HSE12s gives Cr4PtGaS8 (F-43m) (remark: doubtful: the run may have ended in a false, metastable or unconverged electronic or spin state) a near-Fermi-level density of states (DOS, window half-width ≈ 0.4 eV) of 0.196 states/eV per atom and a spin polarization ratio near the Fermi energy of -79.27 %.